Simulation summary

- interstitial O₂ in a-InGaZnO with In:Ga:Zn = 2:1:1, EF at the CBM, relative to O₂ gas: HISS (remark: a learned potential made the glass; not checked against measurements, and a related check on crystals missed; without dispersion) standard deviation over sites beside voids of the formation energy (charge 0) 0.54 eV, standard deviation over sites beside voids of the formation energy (charge -1) 0.31 eV, standard deviation over sites beside voids of the formation energy (charge -2) 0.39 eV
- one added water molecule (whole or as two hydroxyls) in amorphous In-Ga oxide (In:Ga = 3:1), Fermi level at the conduction band minimum, against water vapour: HSE06 (remark: a learned potential made the glass; not checked against measurements, and a related check on crystals missed; without dispersion) standard deviation over sites beside voids of the formation energy (charge 0, as two hydroxyls) 0.32 eV, standard deviation over sites beside voids of the formation energy (charge 0, as a whole molecule) 0.26 eV
- interstitial N₂ in a-InGaZnO with In:Ga:Zn = 3:1:2, EF at the CBM, relative to N₂ gas: HISS (remark: a learned potential made the glass; not checked against measurements; without dispersion) standard deviation over sites beside voids of the formation energy (charge 0) 0.71 eV
- interstitially incorporated N₂ molecule in amorphous-phase In₂O₃, EF at the CBM, relative to N₂ gas: r²SCAN (remark: a learned potential made the glass; not checked against measurements; without dispersion) standard deviation over sites beside voids of the formation energy (charge 0) 0.27 eV